[PET-MAD-S 1.6 (machine-learned potential)] GaAlZnSe2STe [P1, No. 1]: mean atomic volume = 25.1 Å³ per atom
[PBEsol] ScLaSe2 [R-3m, No. 166]: formation energy from the elements = -1.84 eV atom⁻¹
[PBEsol] Al2PdCuTi2 [C2/m, No. 12]: mean atomic volume = 14.8 Å³ per atom
[PBEsol] Ge3C [R3m]: average Fermi velocity = 4.316 10⁵ m/s, Hill-averaged shear modulus G_H = 49.42 GPa, polycrystalline Young's modulus (Hill) = 125.5 GPa, elastic stiffness constant C11 = 139.4 GPa, elastic stiffness constant C12 = 58.12 GPa, elastic stiffness constant C13 = 53.27 GPa
[PBEsol] Ga3Zn [I4/mmm, No. 139]: average DOS within approximately ±0.2 eV of the Fermi level = 0.366 states/eV per atom, average Fermi velocity = 14.66 10⁵ m/s, intraband plasma frequency ω_p (isotropic average) = 11.61 eV, basal-plane Drude plasma energy ħω_p = 11.84 eV, c-axis Drude plasma frequency = 11.15 eV, orientation-averaged ρλ product = 5.898 10⁻¹⁶ Ω m²
[r2SCAN] Ca2LaNbO6 [I4/m]: electron effective mass m* = 0.97 mₑ
[HISS] WVNb [P-3m1, No. 164], under +3.6% shear between [0001] and [1-100] (remark: doubtful: it relaxed to a cell whose proportions differ from the given one's by over 8%): average DOS within approximately ±0.2 eV of the Fermi level = 0.747 states/eV per atom, elastic strain energy = 4.316 meV/atom, σ_shear = 2.586 GPa
[PBEsol] GaInScN3 [P3m1, No. 156]: isotropically averaged refractive index n(λ → ∞) = 3.073
[PBEsol] Pb2Cd2SSe2Te [Amm2, No. 38]: hole effective mass m_h* harmonically averaged over directions = 0.575 mₑ
[PBEsol] Mg2CdZn2O5 [R-3m], +0.75% uniaxial strain along [1-100]: mean atomic volume = 10.3 Å³ per atom
[r²SCAN+D3(BJ)-ATM+SOC] InAl2GaAsBi3 [Pm, No. 6], pressure: 3 GPa: mean atomic volume = 29.1 Å³ per atom
[PBEsol] In2TlCsI4 [P2/m, No. 10]: Hill-averaged shear modulus G_H = 5.98 GPa, polycrystalline Young's modulus (Hill) = 15.92 GPa, Poisson's ratio from the Hill-averaged bulk and shear moduli = 0.330, aggregate compressional wave velocity V_P = 2.151 km/s, transverse sound velocity v_t of the polycrystalline aggregate = 1.083 km/s
[HSE12s] Mo2LaGe2C [P4/mmm, No. 123]: elastic stiffness constant C33 = 287.8 GPa, elastic stiffness constant C44 = 94.66 GPa, Poisson's ratio from the Hill-averaged bulk and shear moduli = 0.239, aggregate compressional wave velocity V_P = 6.330 km/s, transverse sound velocity v_t of the polycrystalline aggregate = 3.709 km/s, Debye characteristic temperature from elastic data = 478.9 K
[PBEsol] Mn3Nb2Si [R-3m, No. 166]: average DOS within approximately ±0.2 eV of the Fermi level = 1.044 states/eV per atom, spin polarization around the Fermi energy = 48.59 %, Hill-averaged shear modulus G_H = 105.9 GPa, polycrystalline Young's modulus (Hill) = 276.8 GPa, elastic stiffness constant C11 = 372.9 GPa, elastic stiffness constant C12 = 190.4 GPa
[r2SCAN] In2Al5P3As4 [R3m]: mean atomic volume = 23.3 Å³ per atom
[r2SCAN] BaNa4P2 [R-3m, No. 166]: electron effective mass m* = 0.18 mₑ
[PBEsol] Ba2NiCu [R3m] (remark: without LO-TO splitting): highest-frequency Γ mode without LO–TO splitting = 175 cm-1
[LDA] GeSi4C [Cm, No. 8]: min. optical phonon freq. at Γ (imag. as negative) = 106.3 cm-1
[PBEsol] In2BP3 [I-4m2]: Hill-averaged shear modulus G_H = 40.12 GPa, polycrystalline Young's modulus (Hill) = 104.1 GPa, elastic stiffness constant C11 = 141.7 GPa, elastic stiffness constant C12 = 39.40 GPa, elastic stiffness constant C13 = 65.24 GPa
[r2SCAN] GaV3O8 [Cm, No. 8], uniaxial strain ε = -3.6% along [010] (remark: without LO-TO splitting): highest-frequency Γ mode without LO–TO splitting = 943 cm-1
[HSE06+D3] PtHfS4 [P-3m1, No. 164], -1% biaxial strain parallel to (0001): ε_⊥ (normal to the (0001) plane) = 0.759 %
[r²SCAN+SOC] TiV2C2 [Immm]: average DOS within approximately ±0.2 eV of the Fermi level = 0.379 states/eV per atom
[HSE06] stannite Cu2CdSiTe4 [I-42m], +3% biaxial strain in the (110) plane, other dimensions held: theoretical electronic band gap = 1.05 eV
[PBEsol] MnCdTe2 [Pmm2, No. 25], same cell size and shape as CdZnTe2: min. optical phonon freq. at Γ (imag. as negative) = 22.64 cm-1
[PBEsol] Al2CaC2 [P-3m1, No. 164]: highest Gamma-point phonon wavenumber of the calculated cell = 662.6 cm-1
[PET-MAD-S 1.6 (machine-learned potential)] ordered Ge0.25Si0.75 [P-6m2, No. 187]: mean atomic volume = 20.8 Å³ per atom
[HSE06] AlVO4 [Cmcm]: theoretical electronic band gap = 4.70 eV
[PET-OMat-S (machine-learned potential)] Ba2OS [R-3m, No. 166] (remark: without LO-TO splitting): highest-frequency Γ mode without LO–TO splitting = 279 cm-1
[MACE-MPA-0 (machine-learned potential)] SnMgCuAgTe4 [I-4, No. 82], +2% strain along the [001] axis, no transverse cell relaxation (remark: without LO-TO splitting): highest-frequency Γ mode without LO–TO splitting = 220 cm-1
[MACE-MPA-0 (machine-learned potential)] ZnCdSn3O8 [Cm] (remark: doubtful: the cell and its end members may not have kept one structure): mixing energy relative to Cd2Sn3O8 and Zn2Sn3O8 in the C2/m structure = 7.769 meV/atom
[TPSS] ZrY2O3 [I4/mmm, No. 139], same cell size and shape as Y2ZrN3 (remark: doubtful): average DOS within approximately ±0.2 eV of the Fermi level = 0.338 states/eV per atom
[r2SCAN] HfNbN2 [P-6m2], 3 + 3 superlattice: mean atomic volume = 11.1 Å³ per atom